Calculated properties

1. hydroxylated α-cristobalite SiO₂(101) surface with a single-silanol density of 4.9 OH/nm², etch step (*O)3Si(OH) + HF(g) + NH3(g) → (*O)3SiF + H2O(g) + NH3(g) (HF replacing OH, with NH3 as the proton's relay), cell area 1.63 nm²: ωB97M-V//r²SCAN+rVV10 with a CCSD(T) cluster correction (remark: not checked against measurements) reaction energy (from the separated reactants to the separated products) -0.33 eV, reaction energy (from the separated reactants to the adsorbed products, before desorption) -1.27 eV, desorption energy of both gaseous products 0.94 eV
2. decomposition of surface-bound H₂ to 2 surface-bound hydrogen atoms on the Rh(100) facet: rev-vdW-DF2 (remark: not checked against measurements) reaction energy (each species adsorbed separately) -0.99 eV
3. reaction ZrCp2Cl2* → ZrCp2Cl* + Cl* on Al-terminated D023-ZrAl3(110): r²SCAN+rVV10//rev-vdW-DF2 (remark: this method puts whole depositions too far uphill) reaction energy (each species adsorbed separately) -0.48 eV
4. (100) silicon with a 2×1 dimer reconstruction and every dimer atom singly H-terminated, etch step (*Si)2(*SiH)SiH + Br(g) → (*Si)2(*SiH)Si• + HBr(g) (Br• taking H), in-plane cell area of 1.18 nm²: HSE06-D3(BJ)//r²SCAN+rVV10 (remark: not checked against measurements; the product is barely a minimum; without the halogen atom's spin-orbit coupling) reaction energy (from the separated reactants to the adsorbed products, before desorption) -0.85 eV
5. the reaction Hf(NH3)CpCl2* → Hf(NH2)CpCl2* + H* on Hf/N-terminated HfN(100): RPBE//rev-vdW-DF2 (remark: this method puts whole depositions too far uphill) reaction energy (each species adsorbed separately) -1.84 eV
6. the reaction NiCl2* → NiCl* + Cl* on Ni/Si-terminated NiSi(010) (axes b < a < c): optB88-vdW//rev-vdW-DF2 (remark: this method puts whole depositions too far uphill) reaction energy (each species adsorbed separately) -0.56 eV
7. reaction H2* → 2 H* on Al-terminated Al3Ti(110) precovered with 3.6 N(CH3)2 per nm², A = 1.4 nm²: optB88-vdW//rev-vdW-DF2 (remark: not checked against measurements) reaction energy (each species adsorbed separately) -0.69 eV
8. H abstraction from adsorbed 1,3-CHD by the Ir(100) surface to form cyclo[CH₂CHCHCHCHCH]* and H*, chd: 1,3-cyclohexadiene: rev-vdW-DF2 (remark: not checked against measurements) reaction energy (each species adsorbed separately) -0.93 eV
9. splitting of chemisorbed SiHBr₃ into adsorbed SiHBr₂ and a bromine adatom on Si-terminated Mo₅Si₃(110): r²SCAN+rVV10//rev-vdW-DF2 (remark: not checked against measurements) reaction energy (each species adsorbed separately) -2.30 eV
10. elementary step H₂* + I* ⟶ HI* + H* on I-precovered Mo(321) at 6.3 I per nm², A = 1.11 nm²: optB88-vdW//rev-vdW-DF2 (remark: not checked against measurements; an adsorbed state may be short-lived) reaction energy (each species adsorbed separately) 0.77 eV
11. Si0.5Ge0.5(100)-(2×1), with one Cl on each dimer atom, etch step (*Si)2SiCl2 → the surface without it + SiCl2(g) (SiCl2 leaving; once the site has reacted with 1 HCl), at the Si that starts bonded to Cl at 2.06, Cl at 2.07, Si at 2.36 and Si at 2.38 Å, whose 2.36 Å bond breaks, whose 2.38 Å bond breaks, 1.22 nm² cell: HSE06-D3(BJ)//r²SCAN+rVV10 (remark: not checked against measurements; includes the strain of a crowded layer; one random arrangement of the alloy; other bonds change too) reaction energy (to the adsorbed products, before desorption) 2.31 eV
12. reaction Al(C2H5)(Cp)* → Al(Cp)* + C2H5* on Al/Cu-terminated η2-CuAl(001) (axes b < c < a): optB88-vdW//rev-vdW-DF2 (remark: this method puts whole depositions too far uphill) reaction energy (each species adsorbed separately) -0.08 eV